With r²SCAN, we obtain for neutral oxygen in an interstitial position in tetragonal Ag14InSn (space group P4/mmm) (32-atom cell, μi = μi(pure element)) an energy of formation of -0.34 eV.

Calculations on the (100) surface of V7Sn (space group I4/mmm) (8.5 Å film) with r²SCAN yield a surface formation energy of 2.40 J/m^2.